Calculations on As on N's site next to B on Ga's site in wurtzite GaN (P63mc) (charge +4, C1 symmetry) with HSE06 at r²SCAN's lattice (remark: further local modes may be missing) yield an interatomic distance d_B–N from the defect B, averaged over 2 adjacent N atoms of 1.456 Å.